Calculated properties

- orthorhombic HfTiS4 (space group Imma): PBEsol elastic Debye temperature 306.3 K
- RhPt3 (space group Pm-3m), (111) surface, 4.5 Å film: PBEsol surface energy 2.01 J/m²
- cubic KRbLiHgF6 (space group F-43m): LDA energy of formation -2.54 eV per atom
- orthorhombic Ba6Au2Al (space group Fmmm): HSE06 density of states within about 0.4 eV of the Fermi level 0.759 states/eV per atom
- GaAl3B2As6 (space group P3m1), C substituting for As (site 6 of 6), 1 in 18: PBEsol substitution energy 1.11 eV
- orthorhombic CdHgZnS3 (space group Pmm2), point defect In_Zn (site 2 of 2), 1 of 4 replaced: PBEsol substitution energy 0.99 eV
- monoclinic In4GaAlSb6 (space group C2): PBEsol density of states within about 0.4 eV of the Fermi level 0.398 states/eV per atom
- orthorhombic Ti3Pt2NiSi3 (space group Imm2): PBEsol bulk modulus 176 GPa
- tetragonal BaY2O2 (space group I4/mmm): LDA energy of formation -2.58 eV per atom
- monoclinic Ni2CuAl3 (space group P21/m), point defect O_i^{0}, simulation box of 24 atoms: r2SCAN+rVV10 density of states within about 0.4 eV of the Fermi level 0.283 states/eV per atom
- trigonal Ba2LaFe3O9 (space group P-3m1), point defect La_Ba^{0}, simulation box of 45 atoms: PBEsol+DMFT largest lasting moment of a d shell in the paramagnet 4.196 μB, largest instantaneous moment of a d shell 4.293 μB
- monoclinic AgTl3Te2(010) slab (space group P21/c), film thickness 11.1 Å: sX-LDA (remark: doubtful: differences from other cells or methods may come from unequal k-meshes, smearings or other settings) calculated band gap 1.02 eV
- trigonal Pb6S2Se3Te (space group P-3m1), point defect V_Se^{0} (site 2 of 2), simulation box of 36 atoms: rev-vdW-DF2 calculated widest gap near the Fermi level 0.237 eV, calculated gap between filled and empty levels 0.237 eV
- monoclinic V5Pd (space group C2/m), point defect Cu_Pd, 1 of 4 replaced: r2SCAN density of states within about 0.4 eV of the Fermi level 1.020 states/eV per atom
- Cd3Hg3Zn2Se8 (space group Cmm2), Sb substituting for Se (next to 2 Cd, 1 Hg and 1 Zn), 1 in 16: r2SCAN+SOC (remark: doubtful: it includes the strain energy of another functional's geometry) substitution energy 2.02 eV
- triclinic Cd3Zn3S5Se (space group P1), point defect Al_Zn (site 1 of 3), 1 of 6 replaced: PBEsol substitution energy 0.65 eV